Simulation summary

r²SCAN run on amorphous In-Ga-Zn oxide (In:Ga:Zn = 4:2:3), Ga atom (neighbours O at 1.81, 1.84 and 1.85 Å; H at 1.63 Å; nearest metal Zn at 2.79 Å; 1.63 Å from the defect) at an O vacancy holding one H (charge +1; as H on metal; the missing O was bonded to 1 In, 1 Ga and 1 Zn; nearest metals Ga at 1.8 Å, In at 2.1 Å, Zn at 2.4 Å, In at 3.2 Å and Zn at 3.3 Å) (remark: not checked against measurements; a learned potential made the glass; without the cell's charged background, about 0.2 eV higher per unit of positive charge; with the core hole its sign may differ) finished: initial-state Ga 1s binding-energy shift (relative to its element's mean in the defect-free film) = 0.77 eV, initial-state Ga 1s binding-energy shift (relative to the same atom without the defect) = 0.70 eV
r²SCAN run on amorphous In-Ga-Zn-O (In:Ga:Zn = 1:2:1), Ga atom (bonded to 4 O; to 5 O without the defect; 2.12 Å from the defect) at an O vacancy (charge +2; the missing O was bonded to 3 Ga; nearest metals Ga at 2.0 Å, Ga at 2.1 Å, Ga at 2.2 Å, Zn at 2.7 Å and Zn at 3.1 Å) (remark: not checked against measurements; a learned potential made the glass; without the cell's charged background, about 0.2 eV higher per unit of positive charge; with the core hole its sign may differ) finished: initial-state Ga 1s binding-energy shift (relative to its element's mean in the defect-free film) = -0.11 eV, initial-state Ga 1s binding-energy shift (relative to the same atom without the defect) = 0.09 eV
r²SCAN run on amorphous In-Ga-Zn-O (In:Ga:Zn = 3:1:1), Ga atom (with a share of the trapped electrons; neighbours O at 1.85, 1.85, 1.89 and 1.91 Å; nearest metal In at 2.95 Å; 2.2 Å from the defect) at an O vacancy (charge 0; the missing O was bonded to 3 In and 1 Ga; nearest metals In at 2.1 Å, In at 2.1 Å, Ga at 2.2 Å, In at 2.4 Å and In at 2.6 Å) (remark: not checked against measurements; a learned potential made the glass; it may ionize in a larger cell; with the core hole its sign may differ) finished: initial-state Ga 1s binding-energy shift (relative to its element's mean in the defect-free film) = 0.69 eV, initial-state Ga 1s binding-energy shift (relative to the same atom without the defect) = 0.60 eV
r²SCAN run on low-density a-InGaZnO4 model with ρ = 4.75 g·cm⁻³, Ga atom (bonded to 4 O; 2.95 Å from the defect) at an O vacancy holding one H (charge +1; as H on metal; the missing O was bonded to 1 In, 2 Ga and 1 Zn; nearest metals Ga at 1.9 Å, Ga at 2.2 Å, In at 2.3 Å, Zn at 2.5 Å and Ga at 3.0 Å) (remark: not checked against measurements; a learned potential made the glass; without the cell's charged background, about 0.2 eV higher per unit of positive charge; with the core hole its sign may differ) finished: initial-state Ga 1s binding-energy shift (relative to its element's mean in the defect-free film) = -0.35 eV, initial-state Ga 1s binding-energy shift (relative to the same atom without the defect) = -0.01 eV
r²SCAN run on amorphous In-Ga-Zn-O (In:Ga:Zn = 2:1:1), Ga atom (bonded to 5 O; 2.51 Å from the defect) at an O vacancy holding one H (charge +1; as H on metal; the missing O was bonded to 1 In, 1 Ga and 1 Zn; nearest metals Zn at 1.7 Å, In at 2.1 Å, Ga at 2.5 Å, Ga at 3.0 Å and Zn at 3.6 Å) (remark: not checked against measurements; a learned potential made the glass; includes a lasting rearrangement of the glass; without the cell's charged background, about 0.2 eV higher per unit of positive charge; with the core hole its sign may differ) finished: initial-state Ga 1s binding-energy shift (relative to its element's mean in the defect-free film) = 0.47 eV, initial-state Ga 1s binding-energy shift (relative to the same atom without the defect) = 0.30 eV
r²SCAN run on amorphous In-Ga-Zn-O (In:Ga:Zn = 1:4:1), Ga atom (bonded to 5 O; to 6 O without the defect; 2.52 Å from the defect) at interstitial H (charge +1; as a hydroxyl; nearest metals Ga at 2.5 Å, Ga at 2.5 Å, Ga at 2.7 Å, Ga at 2.7 Å and Ga at 2.8 Å) (remark: not checked against measurements; a learned potential made the glass; without the cell's charged background, about 0.2 eV higher per unit of positive charge; with the core hole its sign may differ) finished: initial-state Ga 1s binding-energy shift (relative to its element's mean in the defect-free film) = 0.07 eV, initial-state Ga 1s binding-energy shift (relative to the same atom without the defect) = 0.30 eV
r²SCAN run on amorphous In-Ga-Zn-O (In:Ga:Zn = 2:3:1), Ga atom (bonded to 4 O; 3.59 Å from the defect) at interstitial H (charge -1; as H on metal; nearest metals Ga at 1.6 Å, In at 2.2 Å, Ga at 3.0 Å, Zn at 3.0 Å and Ga at 3.3 Å) (remark: not checked against measurements; a learned potential made the glass; usually not the lowest form at this charge; includes a lasting rearrangement of the glass; without the cell's charged background, about 0.2 eV higher per unit of positive charge; with the core hole its sign may differ) finished: initial-state Ga 1s binding-energy shift (relative to its element's mean in the defect-free film) = 0.13 eV, initial-state Ga 1s binding-energy shift (relative to the same atom without the defect) = -0.01 eV
r²SCAN run on non-crystalline Ga2O3, Ga atom (bonded to 4 O; 3.37 Å from the defect) at interstitial H (charge -1; as H on metal; nearest metals Ga at 1.5 Å, Ga at 2.9 Å, Ga at 2.9 Å, Ga at 3.0 Å and Ga at 3.0 Å) (remark: not checked against measurements; a learned potential made the glass; usually not the lowest form at this charge; includes a lasting rearrangement of the glass; without the cell's charged background, about 0.2 eV higher per unit of positive charge; with the core hole its sign may differ) finished: initial-state Ga 1s binding-energy shift (relative to its element's mean in the defect-free film) = 0.19 eV, initial-state Ga 1s binding-energy shift (relative to the same atom without the defect) = 0.08 eV
r²SCAN run on amorphous In-Ga-Zn oxide (In:Ga:Zn = 1:3:6), Ga atom (bonded to 4 O; 2.34 Å from the defect) at interstitial H (charge -1; as H on metal; nearest metals Zn at 1.6 Å, Zn at 1.7 Å, Ga at 2.3 Å, Zn at 2.8 Å and In at 3.1 Å) (remark: not checked against measurements; a learned potential made the glass; usually not the lowest form at this charge; without the cell's charged background, about 0.2 eV higher per unit of positive charge; with the core hole its sign may differ) finished: initial-state Ga 1s binding-energy shift (relative to its element's mean in the defect-free film) = -0.11 eV, initial-state Ga 1s binding-energy shift (relative to the same atom without the defect) = -0.05 eV
r²SCAN run on amorphous In-Ga oxide (In:Ga = 1:5), Ga atom (bonded to 4 O; 3.87 Å from the defect) at an O vacancy (charge +2; the missing O was bonded to 1 In and 2 Ga; nearest metals Ga at 2.0 Å, In at 2.4 Å, Ga at 2.5 Å, Ga at 3.4 Å and Ga at 3.7 Å) (remark: not checked against measurements; a learned potential made the glass; the structure isn't a minimum in HSE06; includes a lasting rearrangement of the glass; without the cell's charged background, about 0.2 eV higher per unit of positive charge; with the core hole its sign may differ) finished: initial-state Ga 1s binding-energy shift (relative to its element's mean in the defect-free film) = -0.34 eV, initial-state Ga 1s binding-energy shift (relative to the same atom without the defect) = -0.43 eV
r²SCAN run on a-InGaO (In:Ga = 1:1), Ga atom (with a share of the trapped electrons; neighbours O at 1.84 and 1.86 Å; nearest metal In at 2.76 Å; 2.09 Å from the defect) at an O vacancy holding one H (charge -1; as H on metal; the missing O was bonded to 1 In and 2 Ga; nearest metals Ga at 1.9 Å, Ga at 2.1 Å, In at 2.2 Å, In at 3.5 Å and Ga at 3.7 Å) (remark: not checked against measurements; a learned potential made the glass; metals trap two of the electrons, and in HSE06 such forms are almost never as stable as charge +1; without the cell's charged background, about 0.2 eV higher per unit of positive charge; with the core hole its sign may differ) finished: initial-state Ga 1s binding-energy shift (relative to its element's mean in the defect-free film) = 0.10 eV, initial-state Ga 1s binding-energy shift (relative to the same atom without the defect) = -0.14 eV
r²SCAN run on a-GaZnO (Ga:Zn = 5:1), Ga atom (bonded to 4 O; 3.81 Å from the defect) at interstitial H (charge -1; as a hydroxyl; nearest metals Ga at 2.6 Å, Zn at 2.7 Å, Ga at 3.1 Å, Ga at 3.2 Å and Ga at 3.3 Å) (remark: not checked against measurements; a learned potential made the glass; metals trap two of the electrons, and in HSE06 such forms are almost never as stable as charge +1; includes a lasting rearrangement of the glass; without the cell's charged background, about 0.2 eV higher per unit of positive charge; with the core hole its sign may differ) finished: initial-state Ga 1s binding-energy shift (relative to its element's mean in the defect-free film) = 0.11 eV, initial-state Ga 1s binding-energy shift (relative to the same atom without the defect) = -0.03 eV
r²SCAN run on a-InGaO (In:Ga = 3:1), Ga atom (neighbours O at 1.80, 1.85 and 1.87 Å; H at 1.61 Å; nearest metal In at 3.02 Å; 1.61 Å from the defect) at an O vacancy holding two H (charge 0; as two H on metals; the missing O was bonded to 1 In and 2 Ga; nearest metals Ga at 1.8 Å, In at 2.2 Å, Ga at 2.5 Å, Ga at 2.9 Å and Ga at 3.5 Å) (remark: not checked against measurements; a learned potential made the glass; with the core hole its sign may differ) finished: initial-state Ga 1s binding-energy shift (relative to its element's mean in the defect-free film) = 0.24 eV, initial-state Ga 1s binding-energy shift (relative to the same atom without the defect) = 0.61 eV
r²SCAN run on amorphous In-Ga-Zn-O (In:Ga:Zn = 2:2:1), Ga atom (neighbours O at 1.88, 1.89, 1.95, 2.01 and 2.08 Å; nearest metal Zn at 2.80 Å), pristine, quenched model 6 (remark: not checked against measurements; a learned potential made the glass) finished: initial-state Ga 1s binding-energy shift (relative to its element's mean in the defect-free film) = -0.08 eV
r²SCAN run on amorphous In-Ga-Zn-O (In:Ga:Zn = 1:3:2), Ga atom (bonded to 4 O; 3.38 Å from the defect) at interstitial H (charge -1; as a hydroxyl; nearest metals Ga at 2.3 Å, Zn at 2.5 Å, Ga at 2.8 Å, Zn at 2.8 Å and Ga at 2.9 Å) (remark: not checked against measurements; a learned potential made the glass; metals trap two of the electrons, and in HSE06 such forms are almost never as stable as charge +1; without the cell's charged background, about 0.2 eV higher per unit of positive charge; with the core hole its sign may differ) finished: initial-state Ga 1s binding-energy shift (relative to its element's mean in the defect-free film) = 0.43 eV, initial-state Ga 1s binding-energy shift (relative to the same atom without the defect) = 0.02 eV
r²SCAN run on a-InGaO (In:Ga = 1:2), Ga atom (bonded to 5 O; 3.73 Å from the defect) at interstitial H (charge -1; as a hydroxyl; nearest metals Ga at 2.4 Å, In at 2.5 Å, In at 2.8 Å, Ga at 2.9 Å and Ga at 3.0 Å) (remark: not checked against measurements; a learned potential made the glass; it may ionize in a larger cell; metals trap two of the electrons, and in HSE06 such forms are almost never as stable as charge +1; without the cell's charged background, about 0.2 eV higher per unit of positive charge; with the core hole its sign may differ) finished: initial-state Ga 1s binding-energy shift (relative to its element's mean in the defect-free film) = 0.16 eV, initial-state Ga 1s binding-energy shift (relative to the same atom without the defect) = 0.10 eV
r²SCAN run on amorphous In-Ga-Zn-O (In:Ga:Zn = 1:1:4), Ga atom (bonded to 4 O; to 5 O without the defect; 1.90 Å from the defect) at an O vacancy (charge +2; the missing O was bonded to 1 In, 1 Ga and 1 Zn; nearest metals Ga at 1.9 Å, In at 2.1 Å, Zn at 2.3 Å, Zn at 3.2 Å and Zn at 3.3 Å) (remark: not checked against measurements; a learned potential made the glass; includes a lasting rearrangement of the glass; without the cell's charged background, about 0.2 eV higher per unit of positive charge; with the core hole its sign may differ) finished: initial-state Ga 1s binding-energy shift (relative to its element's mean in the defect-free film) = 0.14 eV, initial-state Ga 1s binding-energy shift (relative to the same atom without the defect) = 0.17 eV
r²SCAN run on amorphous In-Ga-Zn-O (In:Ga:Zn = 1:1:2), Ga atom (bonded to 4 O; 3.70 Å from the defect) at an O vacancy holding one H (charge +1; as H on metal; the missing O was bonded to 2 Ga and 1 Zn; nearest metals Ga at 1.8 Å, Ga at 2.1 Å, Ga at 3.2 Å, Zn at 3.4 Å and Zn at 3.4 Å) (remark: not checked against measurements; a learned potential made the glass; includes a lasting rearrangement of the glass; without the cell's charged background, about 0.2 eV higher per unit of positive charge; with the core hole its sign may differ) finished: initial-state Ga 1s binding-energy shift (relative to its element's mean in the defect-free film) = 0.08 eV, initial-state Ga 1s binding-energy shift (relative to the same atom without the defect) = 0.23 eV
r²SCAN run on a-GaZnO (Ga:Zn = 2:1), Ga atom (bonded to 4 O; 3.07 Å from the defect) at an O vacancy holding two H (charge +2; as one H on metal and a hydroxyl; the missing O was bonded to 3 Ga; nearest metals Ga at 1.6 Å, Ga at 2.0 Å, Ga at 2.7 Å, Ga at 3.4 Å and Ga at 3.4 Å) (remark: not checked against measurements; a learned potential made the glass; includes a lasting rearrangement of the glass; without the cell's charged background, about 0.2 eV higher per unit of positive charge; with the core hole its sign may differ) finished: initial-state Ga 1s binding-energy shift (relative to its element's mean in the defect-free film) = -0.12 eV, initial-state Ga 1s binding-energy shift (relative to the same atom without the defect) = -0.11 eV